Calculated properties

Within DD-PBE0 on HSE06 geometries, a pair made of Ti incorporated on the In sublattice and an O self-interstitial in bixbyite indium oxide (Ia-3, No. 206) (charge +2, spin 1/2, on the In site with 6 O at a mean 2.19 Å, about C1 symmetry, nucleus: In with 6 O at 2.09 to 2.27 Å, 2.27 Å from the atom with the most spin) (remark: the isotropic part lacks core polarization) is found to have a ¹¹⁵In isotropic hyperfine constant of -19.2 MHz and an anisotropic ¹¹⁵In hyperfine interaction constant b (A∥ = a + 2b) of 0.66 MHz.
A pair made of W incorporated on the In sublattice and a missing Zn atom in InGaZnO4 (IGZO) (P2/m, No. 10) (Ga and Zn ordered in rows, charge 0, spin 1/2, on the In site with 6 O at a mean 2.19 Å, about C1 symmetry, nucleus: In with 6 O at 2.15 to 2.22 Å, 3.32 Å from the atom with the most spin) was studied in r2SCAN on HSE06 geometries (remark: sensitive to the k-mesh; rough, as it's sensitive to the k-mesh; the isotropic part lacks core polarization), where its ¹¹⁵In isotropic hyperfine constant equals 248 MHz and its anisotropic ¹¹⁵In hyperfine interaction constant b (A∥ = a + 2b) equals 2.56 MHz.